Simulation summary

When the band of the C-C stretch of CH bonded to two C and Pt (mixed with the bend of CH bonded to two C and Pt; bend of CH bonded to two C, Ir and Pt; the highest in wavenumber of 3 such; one mode per cell) at the reacting site after the step Pt(MeCp)Me3 → C9H15Pt* + H* (Pt(MeCp)Me3 dissociates at a C-H bond of the ring's methyl) on clean Ir(111) (supercell cross-section 1.0 nm²) is calculated with rev-vdW-DF2 (remark: such values missed their lab check in r2SCAN+rVV10; the product may have lower forms), the ν̃_harm is 1394 cm-1.
When an O atom (bonded to 1 In, 1 Ga and 1 Zn; 2.86 Å from the defect) at an O vacancy holding two H (charge 0; as two H on metals; the missing O was bonded to 1 In and 2 Zn; nearest metals Zn at 2.0 Å, In at 2.0 Å, Zn at 2.3 Å, In at 3.2 Å and Ga at 3.5 Å) in amorphous mixed oxide of indium, gallium and zinc in the atomic proportions 3:1:2 is calculated with HSE06 on r2SCAN geometries (remark: such values missed their lab check; a learned potential made the glass), the oxygen-17 quadrupolar coupling C_Q is 3.76 MHz.
When a B_C-B_C pair in diamond (carbon) (charge -1, spin 1/2, about D3d symmetry, nucleus: C with 4 C at 1.53 to 1.55 Å, 2.44 Å from the atom with the most spin, mean of 6 alike) is calculated with r2SCAN on HSE06 geometries (remark: in a test radical the isotropic part was over 25% off the all-electron value), the isotropic HFCC for ¹³C is 21.0 MHz and the axial component b of the carbon-13 hyperfine tensor (A∥ = a + 2b) is 4.08 MHz.
We ran RPBE//rev-vdW-DF2 on Rh(CH2CHCH2)(CO)2 adsorbed on Rh(211) precovered with 11.2 H per nm² (1.07 nm² cell) (remark: the same calculation in rev-vdW-DF2 missed its lab check on clean surfaces; it binds differently on the clean surface) and found that its change in E_ads with respect to the pristine surface (positive = less strongly bound) is 1.18 eV.
We ran DFT (r2SCAN) on one extra Al atom in ruthenium monosilicide (RuSi) (space group #221) (in a Si site, the original Si pushed off it) and found that its μ(Al) is 0 Bohr magnetons, its relaxation volume is 25.3 Å3, its minimum Al-Ru distance is 2.59 Å and its minimum Al-Si distance is 2.70 Å.
We ran r2SCAN+rVV10 on cleavage fracture on (001) planes in phosphorus (P) (space group #64) (orthorhombic black-P structure with a < c < b, separation of the cut planes 0.76 Å) (remark: not checked against measurements) and found that its Griffith work of fracture after relaxation in a 1×1 in-plane cell (both fracture surfaces together) is 1.903 J m⁻², its ideal work of separation W_sep to create two unrelaxed surfaces is 2.01 J m⁻², its maximum traction under rigid separation is 11.9 GPa, its crack opening at the maximum of the traction–separation curve is 0.8 Å and its unrelaxed work of separation per bond broken is 2.21 eV.
We ran r2SCAN+rVV10 on the band of the symmetric C-H stretch of CH2 bonded to two C (mixed with the symmetric C-H stretch of CH3 bonded to C; one mode per cell) at the reacting site after the step O-H* + O-Si(nPr)Cl2* → (O)2Si(nPr)Cl* + HCl (earlier: Si(nPr)Cl3 binds at O-H and loses Cl as HCl) on amorphous SiO2 surface with 4.1 OH groups per nm² (supercell cross-section 1.5 nm²) (remark: one small patch, and a learned potential made the glass; the product may have lower forms) and found that its mean bond length ⟨r⟩ of the stretching bonds is 1.095 Å, its Cartesian harmonic force constant k coupling the two atoms along their bond is 29.1 eV/Å² and its portion of the band attributable to the stated motion is 74 %.
We ran DFT (r2SCAN) on an In atom (bonded to 5 O; 2.73 Å from the defect) at an O vacancy holding two H (charge +2; as one H on metal and a hydroxyl; the missing O was bonded to 2 In and 2 Zn; nearest metals In at 1.9 Å, Zn at 2.1 Å, Zn at 2.2 Å, In at 2.6 Å and Zn at 3.7 Å) in amorphous mixed oxide of indium, gallium and zinc in the atomic proportions 5:1:3 (remark: not checked against measurements; a learned potential made the glass; without the cell's charged background, about 0.2 eV higher per unit of positive charge; with the core hole its sign may differ) and found that its initial-state chemical shift of the In 1s binding energy from its mean in the defect-free film is 0.30 eV and its In 1s BE shift (initial state only, same atom, defective minus pristine) is 0.13 eV.
We ran LAK on r2SCAN geometries on an O atom (bonded to 3 In and 1 Zn; 2.74 Å from the defect) at an O vacancy (charge +2; the missing O was bonded to 1 In and 3 Zn; nearest metals Zn at 2.3 Å, In at 2.3 Å, Zn at 2.6 Å, Zn at 2.7 Å and Zn at 2.7 Å) in amorphous InZnO_x (In/Zn = 1/3) (remark: such values missed their lab check; a learned potential made the glass) and found that its oxygen-17 quadrupolar coupling C_Q is 1.63 MHz.
We ran transition-state theory with Eckart tunneling on ωB97M-V//ωB97X-D3(BJ) on the gas-phase reaction Mo(MeCp)(CO)2(NO) + SiH(OSiH3)3 → MoH(CO)2(NO) + Si(OSiH3)3(cyclo[C(CH3)CHCHCHCH]) (second reactant: a molecular model of a hydride; surface modeled: silica) (remark: not checked against measurements) and found that its log10 of the high-pressure-limit rate constant (cm³ molecule⁻¹ s⁻¹) at 100 °C is -49.3, its log10 of the high-pressure-limit rate constant (cm³ molecule⁻¹ s⁻¹) at 200 °C is -42.0, its log10 of the high-pressure-limit rate constant (cm³ molecule⁻¹ s⁻¹) at 300 °C is -37.7 and its log10 of the high-pressure-limit rate constant (cm³ molecule⁻¹ s⁻¹) at 400 °C is -34.6.
We ran HSE06 on r2SCAN geometries on an O atom (bonded to 3 Ga at 1.89 to 1.93 Å) in amorphous mixed oxide of indium, gallium and zinc in the atomic proportions 1:2:1 (defect-free, melt-quenched sample 5) (remark: such values missed their lab check; a learned potential made the glass) and found that its oxygen-17 quadrupolar coupling C_Q is 4.82 MHz.
We ran hybrid DFT (HSE06) on one F atom replacing one O atom in amorphous Ga-Zn oxide (Ga:Zn atomic ratio 1:1) (remark: a learned potential made the glass; not checked against measurements; a lower hop is often missed; one hop doesn't show how mobile it is) and found that its site-to-site standard deviation of the lowest single-hop migration barrier of F in charge state +1 is 0.44 eV.